Relaxed structures from a DFT study of Zr on B's site at the coherent twin boundary on (111) in BAs (F-43m); a rotation twin

They can include metastable forms, forms that only their symmetry keeps from distorting, and reference structures, such as a clean host or a free molecule. Many lattices were held, and may come from another functional. Learned potentials proposed many of the starting structures, and made any amorphous part.

A periodic cell with the fault and a point defect at one site (144 As, 143 B and 1 Zr atoms, charge +1), relaxed in r2SCAN:
288
Lattice="10.1538 -5.8623 0 0 11.7246 0 0 0 33.2042" pbc="T T T"
As 8.438 -2.94 2.021
As 3.366 -0.007 2.026
As 6.75 -0.01 2.031
As 10.136 -0.032 2.005
As 1.675 2.919 2.026
As 5.051 2.918 2.039
As 8.439 2.915 2.022
As 3.365 5.852 2.031
As 6.744 5.852 2.022
As 10.137 5.853 2.028
As 1.673 8.778 2.021
As 5.04 8.795 2.005
B 10.135 -3.914 2.713
B 5.054 -0.983 2.719
B 8.442 -0.989 2.718
B 3.356 1.939 2.736
B 6.747 1.942 2.723
B 10.134 1.912 2.671
B 1.675 4.869 2.719
B 5.055 4.873 2.723
B 8.441 4.874 2.709
B 3.364 7.807 2.718
B 6.722 7.821 2.671
B 1.678 10.736 2.712
As 10.134 1.888 4.718
As 6.702 7.834 4.718
As 10.138 -3.908 4.783
As 5.052 -0.976 4.793
As 8.441 -0.99 4.794
As 3.34 1.93 4.818
As 6.742 1.941 4.796
As 1.679 4.865 4.793
As 5.05 4.871 4.796
As 8.44 4.874 4.778
As 3.362 7.807 4.794
As 1.683 10.735 4.782
B 10.151 3.831 5.353
B 8.392 6.877 5.353
B 6.741 -1.95 5.482
B 10.137 -1.959 5.495
B 1.638 0.947 5.537
B 5.045 0.973 5.501
B 8.439 0.964 5.479
B 3.364 3.884 5.501
B 6.753 3.9 5.47
B 1.681 6.815 5.482
B 5.053 6.829 5.479
B 3.371 9.761 5.495
As 8.221 -4.588 7.354
As 0.137 9.416 7.354
As 6.762 3.905 7.537
As 3.392 -1.956 7.574
As 6.719 -1.882 7.568
As 1.533 0.887 7.64
As 8.438 0.95 7.561
As 5.03 0.988 7.576
As 0 3.917 7.574
As 3.369 3.865 7.577
As 1.727 6.762 7.567
As 5.04 6.836 7.561
B 8.47 2.893 8.24
B 6.738 5.89 8.24
B 5.077 -2.927 8.272
B 8.408 -2.792 8.271
B 3.324 0.005 8.286
B 6.72 0.037 8.272
B 1.666 2.879 8.285
B 5.067 2.927 8.277
B 3.391 5.804 8.272
B 0.001 5.862 8.272
B 1.785 8.679 8.27
Zr 9.347 5.398 8.629
As 5.098 -2.906 10.369
As 8.476 -2.904 10.372
As 3.425 0.016 10.387
As 6.792 0.023 10.371
As 5.091 2.941 10.371
As 8.489 2.943 10.375
As 1.725 2.961 10.387
As 0.031 5.87 10.37
As 3.414 5.874 10.371
As 6.792 5.882 10.375
As 1.722 8.795 10.372
As 0.174 0.102 10.791
B 8.486 -4.845 11.136
B 3.407 -1.939 11.077
B 6.789 -1.932 11.078
B 5.111 0.993 11.082
B 8.5 0.978 11.073
B 0.023 3.922 11.077
B 3.414 3.933 11.082
B 6.784 3.918 11.062
B 1.719 6.848 11.078
B 5.096 6.875 11.073
B 0.046 9.774 11.136
B 1.857 1.074 11.213
As 3.408 -1.942 13.15
As 8.489 0.991 13.15
As 0.021 3.924 13.15
As 6.793 3.923 13.144
As 5.102 6.858 13.15
As 8.463 -4.856 13.197
As 6.789 -1.935 13.151
As 1.775 1.026 13.246
As 5.107 0.995 13.157
As 3.414 3.927 13.157
As 1.717 6.848 13.151
As 0.026 9.759 13.196
B 5.099 -0.96 13.84
B 8.483 -0.964 13.838
B 6.798 1.969 13.836
B 1.716 4.897 13.84
B 5.103 4.905 13.836
B 8.48 4.897 13.846
B 3.406 7.83 13.838
B 6.777 -3.88 13.863
B 1.726 -0.962 13.856
B 0.029 1.977 13.856
B 3.449 1.993 13.898
B 0.027 7.811 13.863
As 6.783 -3.889 15.927
As 1.717 -0.967 15.924
As 5.097 -0.964 15.913
As 8.482 -0.963 15.912
As 0.021 1.971 15.924
As 3.427 1.979 15.948
As 6.794 1.969 15.913
As 1.714 4.897 15.913
As 5.102 4.9 15.912
As 8.481 4.897 15.918
As 0.023 7.819 15.927
As 3.406 7.828 15.912
B 5.092 -2.916 16.608
B 8.479 -2.915 16.606
B 0.021 0.012 16.602
B 3.409 0.015 16.609
B 6.789 0.013 16.598
B 1.717 2.946 16.609
B 8.484 2.941 16.604
B 5.112 2.952 16.619
B 0.02 5.868 16.608
B 3.406 5.874 16.599
B 6.789 5.877 16.604
B 1.714 8.802 16.606
As 5.09 -2.92 18.675
As 8.477 -2.919 18.675
As 0.016 0.009 18.673
As 3.403 0.009 18.677
As 6.786 0.01 18.67
As 1.709 2.943 18.676
As 5.102 2.945 18.682
As 8.479 2.94 18.674
As 0.016 5.868 18.675
As 3.402 5.872 18.67
As 6.786 5.873 18.674
As 1.71 8.801 18.675
B 8.477 -4.875 19.358
B 3.399 -1.945 19.363
B 6.783 -1.944 19.359
B 1.708 0.987 19.359
B 5.094 0.987 19.36
B 8.477 0.985 19.358
B 0.015 3.917 19.363
B 3.402 3.918 19.36
B 6.789 3.92 19.366
B 1.708 6.846 19.359
B 5.092 6.849 19.359
B 0.016 9.779 19.359
As 8.472 -4.879 21.428
As 3.395 -1.948 21.431
As 6.779 -1.948 21.428
As 1.703 0.983 21.429
As 5.089 0.983 21.429
As 8.472 0.982 21.428
As 0.011 3.913 21.431
As 3.396 3.915 21.429
As 6.782 3.915 21.432
As 1.703 6.844 21.428
As 5.087 6.845 21.428
As 0.011 9.776 21.428
B 6.778 -3.903 22.114
B 1.702 -0.972 22.115
B 5.086 -0.972 22.115
B 8.471 -0.972 22.115
B 0.009 1.959 22.115
B 3.395 1.959 22.114
B 6.78 1.96 22.116
B 1.702 4.89 22.116
B 5.087 4.891 22.115
B 8.472 4.891 22.116
B 0.01 7.821 22.114
B 3.394 7.821 22.115
As 6.773 -3.906 24.182
As 1.697 -0.975 24.182
As 5.082 -0.975 24.182
As 8.466 -0.975 24.182
As 0.004 1.956 24.183
As 3.39 1.956 24.182
As 6.775 1.956 24.183
As 1.697 4.887 24.183
As 5.082 4.888 24.183
As 8.467 4.888 24.183
As 0.005 7.818 24.182
As 3.389 7.818 24.183
B 5.08 -2.93 24.87
B 8.465 -2.93 24.87
B 0.003 0.001 24.87
B 3.388 0.002 24.87
B 6.773 0.002 24.87
B 1.696 2.932 24.87
B 5.081 2.933 24.87
B 8.466 2.933 24.871
B 0.004 5.863 24.87
B 3.388 5.864 24.871
B 6.773 5.864 24.871
B 1.696 8.795 24.87
As 8.459 -2.934 26.96
As 3.382 -0.002 26.96
As 6.767 -0.002 26.96
As 10.152 -0.002 26.96
As 1.69 2.929 26.96
As 5.075 2.929 26.96
As 8.46 2.929 26.961
As 3.383 5.86 26.96
As 6.767 5.86 26.961
As 10.151 5.86 26.959
As 1.69 8.791 26.96
As 5.075 8.792 26.96
B 10.151 -3.912 27.651
B 5.074 -0.979 27.652
B 8.459 -0.98 27.652
B 3.382 1.952 27.653
B 6.766 1.952 27.652
B 10.151 1.951 27.653
B 1.69 4.882 27.652
B 5.074 4.883 27.652
B 8.458 4.883 27.653
B 3.382 7.814 27.652
B 6.766 7.814 27.653
B 1.689 10.746 27.651
As 10.146 -3.915 29.715
As 5.069 -0.981 29.716
As 8.454 -0.983 29.716
As 3.377 1.949 29.718
As 6.761 1.948 29.717
As 10.146 1.949 29.718
As 1.685 4.879 29.717
As 5.069 4.88 29.717
As 8.452 4.879 29.719
As 3.376 7.811 29.716
As 6.761 7.811 29.718
As 1.682 10.743 29.715
B 6.76 -1.959 30.404
B 10.146 -1.963 30.399
B 1.684 0.971 30.404
B 5.069 0.972 30.406
B 8.452 0.971 30.404
B 3.376 3.902 30.406
B 6.759 3.901 30.406
B 10.144 3.903 30.405
B 1.684 6.833 30.404
B 5.067 6.833 30.404
B 8.453 6.833 30.405
B 3.373 9.767 30.399
As 6.753 -1.961 32.471
As 10.14 -1.969 32.464
As 1.678 0.969 32.473
As 5.063 0.969 32.475
As 8.447 0.966 32.472
As 3.371 3.9 32.475
As 6.751 3.898 32.474
As 10.138 3.899 32.474
As 1.678 6.829 32.471
As 5.06 6.832 32.472
As 8.446 6.83 32.474
As 3.365 9.766 32.464
B 10.14 -0.02 33.148
B 5.052 8.791 33.148
B 8.446 -2.939 33.158
B 3.37 -0.007 33.16
B 6.754 -0.009 33.164
B 1.679 2.921 33.16
B 5.059 2.921 33.169
B 8.444 2.921 33.159
B 3.37 5.853 33.164
B 6.752 5.852 33.159
B 10.14 5.854 33.163
B 1.678 8.784 33.157

A periodic cell with the fault and a point defect at one site (144 As, 143 B and 1 Zr atoms, charge +1), relaxed in r2SCAN:
288
Lattice="10.1538 -5.8623 0 0 11.7246 0 0 0 33.2042" pbc="T T T"
As 5.065 -2.923 2.014
As 8.459 -2.928 2.023
As 0.001 0.001 2.033
As 3.389 0.004 2.023
As 6.77 0.001 2.032
As 1.697 2.934 2.023
As 5.091 2.94 2.014
As 8.463 2.928 2.023
As 0.001 5.848 2.014
As 3.386 5.863 2.033
As 6.767 5.866 2.023
As 1.693 8.79 2.023
B 6.751 -3.896 2.687
B 1.697 -0.978 2.716
B 5.076 -0.974 2.721
B 8.462 -0.979 2.721
B 0.001 1.959 2.716
B 3.405 1.967 2.687
B 6.773 1.956 2.721
B 1.694 4.884 2.721
B 5.08 4.888 2.721
B 8.459 4.885 2.716
B 0.001 7.795 2.686
B 3.383 7.818 2.721
As 6.736 -3.887 4.741
As 3.42 1.975 4.741
As 0.001 7.778 4.74
As 1.705 -0.982 4.785
As 5.076 -0.972 4.796
As 8.46 -0.979 4.796
As 0.001 1.968 4.785
As 6.775 1.955 4.796
As 1.696 4.883 4.796
As 5.08 4.89 4.796
As 8.451 4.88 4.785
As 3.382 7.817 4.796
B 8.421 -4.86 5.403
B 1.735 1.003 5.403
B 0.001 9.724 5.403
B 3.39 -1.955 5.496
B 6.765 -1.948 5.49
B 5.085 0.981 5.49
B 8.461 0.971 5.49
B 0.001 3.914 5.496
B 3.391 3.914 5.49
B 6.767 3.907 5.496
B 1.695 6.834 5.49
B 5.071 6.843 5.49
As 8.169 -4.715 7.433
As 1.987 1.148 7.433
As 0.001 9.432 7.432
As 3.392 -1.957 7.573
As 6.738 -1.914 7.573
As 8.446 0.931 7.573
As 5.128 0.987 7.573
As 0.001 3.916 7.573
As 3.418 3.948 7.573
As 6.764 3.906 7.573
As 1.711 6.793 7.573
As 5.029 6.85 7.573
B 5.075 -2.928 8.278
B 8.422 -2.859 8.28
B 3.467 0 8.28
B 6.77 0.001 8.282
B 5.08 2.934 8.278
B 8.421 2.862 8.28
B 1.734 3.003 8.28
B 0.001 5.86 8.278
B 3.385 5.864 8.282
B 6.689 5.863 8.28
B 1.735 8.724 8.28
Zr 0.001 0 8.377
As 5.077 -2.93 10.376
As 8.452 -2.923 10.386
As 3.397 0.005 10.386
As 6.77 0 10.381
As 1.703 2.94 10.386
As 5.078 2.932 10.377
As 8.46 2.919 10.386
As 0 5.862 10.376
As 3.385 5.863 10.381
As 6.758 5.868 10.386
As 1.695 8.781 10.386
As 0 0 10.827
B 3.387 -1.955 11.075
B 6.762 -1.951 11.085
B 5.083 0.982 11.085
B 8.462 0.969 11.085
B 0 3.911 11.075
B 3.392 3.912 11.085
B 6.768 3.908 11.075
B 1.691 6.832 11.085
B 5.071 6.844 11.085
B 8.396 -4.847 11.164
B 1.757 1.015 11.164
B 0 9.696 11.164
As 8.421 -4.862 13.219
As 3.385 -1.954 13.151
As 6.763 -1.951 13.159
As 1.732 1 13.218
As 5.082 0.981 13.159
As 8.462 0.971 13.159
As 0 3.909 13.151
As 3.39 3.911 13.159
As 6.769 3.908 13.151
As 1.692 6.833 13.159
As 5.072 6.843 13.159
As 0 9.724 13.218
B 5.074 -0.974 13.844
B 8.459 -0.981 13.843
B 6.773 1.954 13.844
B 1.694 4.881 13.844
B 5.079 4.889 13.844
B 3.38 7.816 13.844
B 6.74 -3.892 13.883
B 1.698 -0.981 13.856
B 0 1.962 13.856
B 3.412 1.97 13.882
B 8.455 4.881 13.856
B 0 7.784 13.883
As 6.755 -3.901 15.94
As 1.695 -0.98 15.926
As 5.074 -0.976 15.918
As 8.461 -0.98 15.918
As -0.001 1.958 15.926
As 3.398 1.962 15.94
As 6.77 1.955 15.918
As 1.692 4.883 15.918
As 5.078 4.886 15.918
As 8.458 4.883 15.926
As -0.001 7.8 15.94
As 3.382 7.817 15.918
B 5.067 -2.926 16.617
B 8.457 -2.93 16.611
B -0.001 0 16.605
B 3.387 0.001 16.611
B 6.768 -0.001 16.602
B 1.695 2.932 16.611
B 5.085 2.936 16.617
B 8.461 2.927 16.611
B -0.001 5.851 16.617
B 3.384 5.862 16.602
B 6.765 5.864 16.611
B 1.691 8.789 16.611
As 8.46 -2.931 18.68
As 3.385 -0.001 18.679
As 6.768 -0.001 18.674
As 10.153 -0.006 18.682
As 1.692 2.931 18.679
As 5.081 2.933 18.683
As 8.46 2.929 18.68
As 3.383 5.862 18.674
As 6.767 5.862 18.679
As 10.153 5.862 18.676
As 1.692 8.792 18.68
As 5.071 8.796 18.682
B 6.766 -1.954 19.364
B 10.152 -1.957 19.368
B 1.691 0.976 19.363
B 5.077 0.977 19.363
B 8.46 0.974 19.363
B 3.385 3.908 19.363
B 6.77 3.909 19.368
B 10.152 3.907 19.363
B 1.691 6.837 19.363
B 5.074 6.839 19.363
B 8.46 6.839 19.363
B 3.381 9.771 19.368
As 6.767 -1.954 21.432
As 10.152 -1.956 21.434
As 1.691 0.976 21.432
As 5.076 0.976 21.432
As 8.46 0.976 21.432
As 3.383 3.908 21.432
As 6.769 3.908 21.435
As 10.152 3.908 21.432
As 1.691 6.838 21.432
As 5.075 6.839 21.432
As 8.46 6.839 21.432
As 3.382 9.77 21.435
B 10.152 -3.91 22.118
B 5.075 -0.977 22.119
B 8.46 -0.978 22.119
B 3.383 1.954 22.117
B 6.768 1.953 22.119
B 10.152 1.953 22.117
B 1.691 4.884 22.119
B 5.075 4.885 22.119
B 8.46 4.885 22.119
B 3.383 7.816 22.119
B 6.767 7.816 22.117
B 1.69 10.747 22.119
As 10.152 -3.909 24.185
As 5.075 -0.977 24.185
As 8.46 -0.978 24.185
As 3.383 1.953 24.185
As 6.768 1.953 24.185
As 10.152 1.954 24.184
As 1.691 4.885 24.185
As 5.075 4.885 24.185
As 8.461 4.885 24.185
As 3.383 7.816 24.185
As 6.768 7.816 24.185
As 1.69 10.747 24.185
B 8.46 -2.932 24.873
B 3.383 -0.001 24.873
B 6.768 -0.001 24.873
B 10.152 0 24.873
B 1.691 2.93 24.873
B 5.075 2.931 24.873
B 8.46 2.931 24.873
B 3.383 5.862 24.873
B 6.768 5.862 24.873
B 10.152 5.862 24.873
B 1.691 8.793 24.873
B 5.075 8.793 24.873
As 10.153 -5.863 26.961
As 5.076 -2.931 26.962
As 8.46 -2.932 26.962
As 3.383 0 26.962
As 6.768 0 26.962
As 10.153 0 26.962
As 1.691 2.931 26.962
As 5.076 2.931 26.962
As 8.461 2.931 26.962
As 3.384 5.862 26.962
As 6.768 5.862 26.962
As 1.691 8.793 26.962
B 6.768 -3.908 27.655
B 1.691 -0.977 27.654
B 5.076 -0.977 27.654
B 8.461 -0.977 27.654
B -0.001 1.953 27.654
B 3.384 1.954 27.655
B 6.769 1.954 27.654
B 1.692 4.885 27.654
B 5.076 4.886 27.654
B 8.462 4.886 27.654
B -0.001 7.816 27.655
B 3.384 7.816 27.654
As 6.769 -3.908 29.72
As 1.691 -0.976 29.718
As 5.076 -0.976 29.718
As 8.461 -0.977 29.718
As 0 1.953 29.718
As 3.385 1.955 29.72
As 6.77 1.955 29.718
As 1.692 4.885 29.718
As 5.077 4.886 29.718
As 8.462 4.886 29.718
As 0 7.817 29.72
As 3.384 7.817 29.718
B 8.462 -4.885 30.407
B 3.383 -1.953 30.402
B 6.769 -1.953 30.406
B 1.692 0.977 30.407
B 5.078 0.978 30.406
B 8.461 0.977 30.406
B 0 3.907 30.402
B 3.385 3.91 30.406
B 6.771 3.91 30.402
B 1.693 6.839 30.406
B 5.076 6.84 30.406
B 0 9.771 30.407
As 8.462 -4.884 32.475
As 3.382 -1.952 32.467
As 6.768 -1.952 32.474
As 1.693 0.978 32.475
As 5.079 0.979 32.474
As 8.462 0.976 32.474
As 0 3.906 32.467
As 3.387 3.91 32.474
As 6.773 3.911 32.467
As 1.693 6.838 32.474
As 5.076 6.841 32.474
As 0.001 9.771 32.476
B 5.071 -2.926 33.154
B 8.462 -2.929 33.16
B 0.001 0.001 33.166
B 3.386 0.001 33.16
B 6.77 0.001 33.165
B 1.693 2.933 33.16
B 5.085 2.936 33.154
B 8.462 2.932 33.16
B 0.001 5.855 33.154
B 3.385 5.863 33.165
B 6.769 5.863 33.16
B 1.694 8.794 33.16

A periodic cell with the fault and a point defect at one site (144 As, 143 B and 1 Zr atoms, charge +1), relaxed in r2SCAN:
288
Lattice="10.1538 -5.8623 0 0 11.7246 0 0 0 33.2042" pbc="T T T"
As 5.057 -2.903 2.006
As 8.458 -2.906 2.023
As 0 0.016 2.029
As 3.388 0.022 2.021
As 6.769 0.02 2.031
As 8.464 2.949 2.027
As 1.695 2.956 2.022
As 5.096 2.96 2.005
As 0 5.889 2.039
As 3.384 5.882 2.032
As 6.765 5.885 2.022
As 1.69 8.812 2.027
B 6.742 -3.872 2.672
B 1.696 -0.96 2.713
B 5.075 -0.956 2.718
B 8.462 -0.954 2.723
B 0 1.975 2.709
B 3.412 1.99 2.672
B 6.775 1.975 2.719
B 1.692 4.908 2.724
B 5.079 4.906 2.718
B 8.458 4.902 2.713
B 0 7.847 2.736
B 3.378 7.837 2.719
As 6.721 -3.861 4.719
As 3.433 2.001 4.719
As 1.7 -0.965 4.783
As 5.075 -0.955 4.794
As 8.462 -0.949 4.796
As 0 1.976 4.778
As 6.781 1.973 4.794
As 1.692 4.913 4.796
As 5.079 4.907 4.794
As 8.454 4.898 4.783
As 3.373 7.835 4.794
As 0 7.865 4.818
B 8.396 -4.845 5.354
B 1.759 1.017 5.353
B 3.388 -1.939 5.495
B 6.768 -1.93 5.48
B 5.093 0.997 5.483
B 8.473 1.005 5.501
B 0 3.924 5.471
B 3.386 3.932 5.48
B 6.766 3.923 5.495
B 1.681 6.867 5.501
B 5.061 6.859 5.483
B 0 9.831 5.537
As 2.069 1.034 7.355
As 8.085 6.897 7.356
As 0 3.914 7.538
As 6.756 -1.923 7.561
As 5.163 0.983 7.568
As 8.493 1.009 7.577
As 3.399 3.939 7.561
As 6.763 3.901 7.575
As 4.992 6.845 7.568
As 1.661 6.872 7.577
As 3.391 9.763 7.574
As 0 9.951 7.64
B 8.423 -2.92 8.242
B 1.731 2.942 8.241
B 3.531 -0.025 8.271
B 6.825 0.022 8.273
B 5.08 2.927 8.273
B 8.495 2.979 8.286
B 6.623 5.837 8.272
B 0 5.871 8.278
B 3.329 5.884 8.273
B 1.66 8.84 8.286
B 5.075 8.79 8.273
Zr 0.001 0.93 8.63
As 8.457 -2.962 10.376
As 3.399 -0.028 10.373
As 6.776 -0.033 10.371
As 1.697 2.9 10.376
As 5.087 2.898 10.37
As 8.454 2.886 10.388
As 0 5.843 10.372
As 3.378 5.83 10.371
As 6.755 5.834 10.373
As 1.7 8.749 10.388
As 5.067 8.761 10.371
As 0 11.522 10.792
B 6.749 -1.99 11.074
B 1.714 0.934 11.137
B 5.084 0.947 11.079
B 8.456 0.937 11.084
B 0 3.889 11.062
B 3.404 3.872 11.074
B 6.77 3.879 11.079
B 1.697 6.799 11.083
B 5.07 6.809 11.079
B 8.44 6.796 11.137
B 3.384 9.741 11.078
B 0 9.577 11.214
As 0 3.879 13.144
As 6.767 -1.986 13.151
As 5.083 0.949 13.152
As 8.461 0.941 13.158
As 1.716 0.959 13.198
As 3.387 3.876 13.151
As 6.767 3.88 13.151
As 1.693 6.803 13.158
As 5.071 6.811 13.152
As 8.437 6.821 13.198
As 0 9.673 13.246
As 3.387 9.742 13.151
B 5.077 -1.004 13.839
B 8.459 -1.011 13.837
B 0 1.93 13.846
B 6.771 1.925 13.841
B 1.695 4.851 13.837
B 5.077 4.858 13.839
B 3.382 7.787 13.841
B 3.404 1.932 13.864
B 8.457 4.846 13.857
B 0 7.74 13.899
B 6.75 7.794 13.864
B 1.697 10.709 13.857
As 5.078 -1.003 15.913
As 8.461 -1.008 15.914
As 0 1.93 15.919
As 3.394 1.932 15.928
As 6.77 1.929 15.914
As 1.692 4.855 15.913
As 5.075 4.859 15.913
As 8.457 4.857 15.925
As 0 7.766 15.949
As 3.384 7.791 15.914
As 6.76 7.794 15.928
As 1.696 10.719 15.925
B 8.458 -2.957 16.605
B 3.389 -0.025 16.606
B 6.77 -0.026 16.599
B 1.695 2.905 16.605
B 5.082 2.909 16.609
B 8.461 2.9 16.61
B 0 5.82 16.619
B 3.383 5.837 16.599
B 6.765 5.837 16.607
B 1.693 8.763 16.61
B 5.071 8.771 16.608
B 0 11.699 16.603
As 8.461 -2.952 18.675
As 3.387 -0.02 18.676
As 6.77 -0.02 18.671
As 1.693 2.91 18.675
As 5.08 2.913 18.676
As 8.46 2.91 18.678
As 0 5.833 18.682
As 3.384 5.842 18.671
As 6.767 5.842 18.676
As 1.693 8.772 18.678
As 5.074 8.775 18.676
As 0 11.705 18.673
B 6.768 -1.973 19.359
B 1.693 0.957 19.36
B 5.078 0.958 19.36
B 8.461 0.955 19.361
B 0 3.884 19.366
B 3.385 3.889 19.36
B 6.769 3.89 19.364
B 1.692 6.817 19.361
B 5.075 6.821 19.36
B 8.46 6.82 19.36
B 0 9.751 19.36
B 3.384 9.752 19.364
As 6.769 -1.967 21.429
As 1.692 0.963 21.429
As 5.078 0.964 21.429
As 8.461 0.963 21.43
As 0 3.892 21.432
As 3.385 3.895 21.429
As 6.769 3.895 21.431
As 1.692 6.825 21.43
As 5.076 6.826 21.429
As 8.461 6.826 21.429
As 0 9.757 21.429
As 3.384 9.758 21.431
B 5.077 -0.989 22.116
B 8.461 -0.99 22.116
B 0 1.94 22.117
B 3.385 1.942 22.115
B 6.769 1.942 22.116
B 1.692 4.872 22.116
B 5.076 4.873 22.116
B 8.461 4.873 22.116
B 0 7.804 22.115
B 3.384 7.804 22.116
B 6.769 7.804 22.115
B 1.692 10.735 22.116
As 5.077 -0.984 24.183
As 8.461 -0.984 24.183
As 0 1.946 24.183
As 3.385 1.947 24.183
As 6.769 1.947 24.183
As 1.692 4.878 24.183
As 5.077 4.878 24.183
As 8.461 4.878 24.183
As 0 7.809 24.183
As 3.384 7.809 24.183
As 6.769 7.809 24.183
As 1.692 10.741 24.183
B 8.461 -2.938 24.871
B 3.384 -0.006 24.871
B 6.769 -0.006 24.871
B 1.692 2.925 24.871
B 5.077 2.925 24.871
B 8.461 2.925 24.871
B 0 5.856 24.87
B 3.384 5.856 24.871
B 6.769 5.857 24.871
B 1.692 8.788 24.871
B 5.076 8.787 24.871
B 0 11.719 24.871
As 5.076 -2.931 26.961
As 8.461 -2.931 26.961
As -0.001 0.001 26.959
As 3.384 0 26.961
As 6.769 0 26.96
As 1.692 2.931 26.961
As 5.077 2.931 26.961
As 8.461 2.931 26.961
As -0.001 5.862 26.96
As 3.384 5.862 26.96
As 6.769 5.863 26.961
As 1.691 8.794 26.961
B 6.769 -3.907 27.653
B 1.691 -0.975 27.652
B 5.076 -0.976 27.652
B 8.461 -0.976 27.653
B 0 1.956 27.653
B 3.384 1.956 27.653
B 6.769 1.955 27.653
B 1.692 4.887 27.653
B 5.076 4.887 27.652
B 8.462 4.887 27.652
B 0 7.817 27.654
B 3.384 7.817 27.653
As 6.768 -3.901 29.719
As 1.69 -0.969 29.716
As 5.076 -0.97 29.717
As 8.46 -0.97 29.718
As -0.001 1.962 29.719
As 3.384 1.961 29.719
As 6.77 1.961 29.717
As 1.692 4.892 29.717
As 5.077 4.892 29.717
As 8.463 4.893 29.716
As -0.001 7.823 29.719
As 3.383 7.823 29.717
B 8.461 -4.877 30.406
B 3.381 -1.945 30.4
B 6.768 -1.945 30.405
B 1.692 0.986 30.406
B 5.077 0.985 30.404
B 8.461 0.984 30.406
B -0.001 3.918 30.405
B 3.385 3.917 30.405
B 6.772 3.917 30.4
B 1.691 6.846 30.406
B 5.075 6.847 30.404
B -0.001 9.779 30.405
As 8.461 -4.87 32.475
As 3.378 -1.938 32.464
As 6.766 -1.939 32.473
As 1.691 0.992 32.475
As 5.079 0.992 32.472
As 8.461 0.99 32.476
As -0.001 3.926 32.474
As 3.386 3.923 32.472
As 6.774 3.924 32.464
As 1.691 6.853 32.476
As 5.074 6.854 32.472
As -0.001 9.784 32.474
B 5.066 -2.911 33.149
B 5.087 2.951 33.148
B 8.461 -2.913 33.16
B 0 0.014 33.163
B 3.385 0.014 33.158
B 6.769 0.015 33.165
B 1.692 2.949 33.159
B 8.462 2.945 33.161
B 0 5.88 33.169
B 3.384 5.877 33.165
B 6.768 5.877 33.158
B 1.691 8.807 33.161
